According to HSE06 at r2SCAN's lattice, the yttrium-hydrogen pair (Y_Al–H_i) in alpha-Al2O3 (C3-symmetric defect with net charge -1) has a bond length H-Al (at the defect) of 1.597 Å.
At the HSE06 at r2SCAN's lattice level, O on As's site next to interstitial H in zinc-blende AlAs in F-43m (charge 0, Cs symmetry) (remark: further local modes may be missing) shows a bond length H-Al (the shortest at the defect, 64-site cell, one k-point) of 1.682 Å and a mean distance from O to 2 Al neighbours (for the defect's O, 64-site cell, one k-point) of 1.875 Å.